Computed values

HfRuGe (space group P-62m), crystal structure from r2SCAN by r2SCAN with spin–orbit coupling + Boltzmann transport with a constant mean free path (remark: the same calculation in r2SCAN missed its lab check; a component's sign depends on the scattering that is assumed; so anisotropic that a polycrystal's value can lie far from the mean) -> ordinary low-field Hall coefficient R<sub>H</sub> for B ∥ a at 295 K (negative for electrons) -2.47 ×10⁻¹⁰ m³/C, weak-field ordinary Hall constant at 295 K for a c-axis field (positive if hole-like) -21.2 ×10⁻¹⁰ m³/C, directional mean of the ordinary Hall coefficient for ω<sub>cτ</sub> ≪ 1 at 295 K (R<sub>H</sub> < 0 for electrons) -8.72 ×10⁻¹⁰ m³/C
MnP-type ZrTe (space group Pnma), crystal structure from r²SCAN, cell edges b, c, a in order of increasing length by r2SCAN + Boltzmann transport with a constant relaxation time (remark: this method missed its lab check on Hall coefficients for a constant mean free path) -> ordinary low-field Hall coefficient R<sub>H</sub> for B ∥ a at 295 K (negative for electrons) -15.4 ×10⁻¹⁰ m³/C, ordinary R<sub>H</sub> at 295 K (H ∥ b, low-field limit, negative if electron-like) 16.3 ×10⁻¹⁰ m³/C, weak-field ordinary Hall constant at 295 K for a c-axis field (positive if hole-like) -14.8 ×10⁻¹⁰ m³/C, directional mean of the ordinary Hall coefficient for ω<sub>cτ</sub> ≪ 1 at 295 K (R<sub>H</sub> < 0 for electrons) -4.66 ×10⁻¹⁰ m³/C